Compound  Case  Theory  Remark  Result
a free-standing (100) film of 7 cation layers cut from tetragonal (P42/nmc) ZrO2  indexed on a 3.6 × 3.6 × 5.2 Å cell, bare  r2SCAN+rVV10  not checked against measurements; the k-mesh can miss a band edge  VBM depth below the mean vacuum level of the two faces 5.69 eV; Eea averaged over the two sides 1.87 eV; computed band gap (counting any surface states) 3.82 eV
M-phase (P21/c) HfO2 (011) film with 8 layers of metal ions and vacuum on both sides  clean film held at +1.5% biaxial lattice strain  r2SCAN+rVV10  not checked against measurements; the k-mesh can miss a band edge  VBM depth below the mean vacuum level of the two faces 6.29 eV; Eea averaged over the two sides 1.88 eV; computed band gap (counting any surface states) 4.41 eV
free-standing α-Al2O3(11-20) slab (corundum, R-3c) with 6 cation layers  2 O removed from each face of the 36 Å² slab cell with 2 F added for each one, indexed using cell edges of 4.8, 4.8 and 13.0 Å  r2SCAN+rVV10  not checked against measurements; the k-mesh can miss a band edge  VBM depth below the mean vacuum level of the two faces 9.30 eV; Eea averaged over the two sides 3.20 eV; computed band gap (counting any surface states) 6.10 eV
polar o-phase (Pca21) Hf0.5Zr0.5O2 (011) film with 8 layers of metal ions and vacuum on both sides  P along c, Hf and Zr ordered on alternate planes, 3 NH substituted for as many O per 37 Å² on each face  r2SCAN+rVV10  the same calculation in HSE06 missed its lab check; it may have no barrier to the lower form; sensitive to the arrangement of H; only metastable; the k-mesh can miss a band edge  ionisation energy from the bulk band edge (polarisation's positive face) 4.98 eV; bulk-referenced IP on the negative side of the polarization 5.74 eV
substrate-free SnO2 film (tetragonal rutile, P42/mnm) with (110) orientation and 4 layers of cations  in-plane cell optimized, areas taken as A0 (as cut), no surface passivation  r2SCAN+rVV10  not checked against measurements; the k-mesh can miss a band edge  VBM depth below the mean vacuum level of the two faces 7.89 eV; Eea averaged over the two sides 6.39 eV; computed band gap (counting any surface states) 1.51 eV
substrate-free TiO2 film (tetragonal rutile, P42/mnm) with (001) orientation and 12 layers of cations  clean slab  r2SCAN+rVV10  not checked against measurements; the k-mesh can miss a band edge  VBM depth below the mean vacuum level of the two faces 6.21 eV; Eea averaged over the two sides 3.71 eV; computed band gap (counting any surface states) 2.49 eV
substrate-free GeO2 film (tetragonal rutile, P42/mnm) with (101) orientation and 6 layers of cations  clean film held at +2% biaxial lattice strain  one-shot HSE06 on r2SCAN+rVV10 orbitals and geometries  this method missed its lab check; the k-mesh can miss a band edge  ionisation energy from the bulk band edge (mean of both faces) 9.53 eV
polar o-phase (Pca21) ZrO2 (100) film with 6 layers of metal ions and vacuum on both sides  clean 1×2 slab, polar direction c, 1 V_O and 2 substitutional Gd on Zr sites per 51 Å² cell, dopants in cation layer 2 (surface = 1)  r2SCAN+rVV10  not checked against measurements; the doped film is only metastable; the k-mesh can miss a band edge; 4f levels left out  E_vac − E_VBM at the surface closest to the dopants 7.18 eV; ionisation energy of the far face 7.58 eV; EEA at the dopant-side face 3.39 eV; electron affinity of the far surface 3.79 eV; computed band gap (counting any surface states) 3.78 eV
free-standing (110) film of 7 cation layers cut from zinc blende (F-43m) ZnO  indexed with a = 4.5 Å, b = 4.5 Å, c = 4.5 Å, no adsorbates  one-shot HSE06 on r2SCAN+rVV10 orbitals and geometries  this method missed its lab check; the k-mesh can miss a band edge  ionisation energy from the bulk band edge (mean of both faces) 7.28 eV
isolated slab with 6 metal-atom layers built from bulk P42/nmc HfO2 in the (101) orientation  indexed to lattice parameters 3.6, 3.6 and 5.2 Å, clean slab, each 45 Å² surface cell containing 1 O vacancy and 1 Ba on second-cation-layer Hf sites  one-shot HSE06 on r2SCAN+rVV10 orbitals and geometries  not checked against measurements; the doped film is only metastable; the k-mesh can miss a band edge  E_vac − E_VBM at the surface closest to the dopants 7.32 eV; ionisation energy of the far face 7.91 eV; EEA at the dopant-side face 1.85 eV; electron affinity of the far surface 2.44 eV; computed band gap (counting any surface states) 5.47 eV